Computed values

formula	symmetry	system	theory	remark	bulk modulus B_0 [GPa]	expt.
GaAl5N5As	P1	-	GGA-PBEsol	-	160	-
FeCr5	Cmmm	-	r2SCAN meta-GGA	doubtful	119	-
CuRu4Nb3	I4/mmm	-	PET-OMat-S (machine-learned potential)	-	217	-
CuZn2Y2	C2/m	using the La2Zn2Cu cell parameters	PET-OMat-S (machine-learned potential)	-	35	-
PtHf3	Pm-3n	-	HSE06 hybrid DFT	-	150	-
A15 V3Pt	Pm-3n	-	PET-OMat-S (machine-learned potential)	-	207	-
Ga2Mn3Ni3	Pmmm	-	GGA-PBEsol	not the ground state	158	-
Pd3Sc4	R-3m	-	SevenNet-0 (machine-learned potential)	-	90	-
SnBi2HfO6	R3	-	GGA-PBEsol	-	76	-
Ru3Co2Ga5	R-3m	-	MACE-MPA-0 (machine-learned potential)	-	184	-
ZnAu5Ag4	P2/m	-	PET-OMat-S (machine-learned potential)	-	108	-
HfAg3NaS4	P-43m	-	SOGGA11	-	26	-
VAgF6	R-3	-	PET-MAD-S 1.6+D3(BJ) (machine-learned potential)	-	24	-
AlWNb2	P4/mmm	-	GGA-PBEsol	-	192	-
AuPd3Zr4	Pm	-	MACE-MPA-0 (machine-learned potential)	-	111	-
CdS	P42/mnm	-	Stillinger-Weber (force field)	-	64	CdS (wurtzite, P63mc): bulk modulus = 62 GPa (298 K)